{"compound": "Sr2PdGa10", "space_group": "I4/mmm, #139", "method": "r2SCAN+SOC", "density of states N(E) averaged over approximately E_F ± 0.4 eV [states/eV per atom]": 0.261}
{"compound": "NbCoSi", "space_group": "Pnma, #62", "method": "DFT (PBEsol)", "density of states N(E) averaged over approximately E_F ± 0.4 eV [states/eV per atom]": 0.532}
{"compound": "Ag2SnGeTe4", "space_group": "Fmm2, #42", "method": "DFT (PBEsol)", "density of states N(E) averaged over approximately E_F ± 0.4 eV [states/eV per atom]": 0.223}
{"compound": "BaZn2Bi2", "space_group": "P-3m1, #164", "system": "Zn-site Li (Li_Zn), 1 out of 12", "method": "HSE06 hybrid DFT", "density of states N(E) averaged over approximately E_F ± 0.4 eV [states/eV per atom]": 0.192}